DFT results

PBEsol+DMFT gives ScRhGe (P-62m) a largest paramagnetic-state d-shell local moment at long times of 0.016 μ_B, a highest instantaneous on-site magnetic moment of the d electrons of 1.203 μ_B and a m*/m$_{band}$ of 1.054.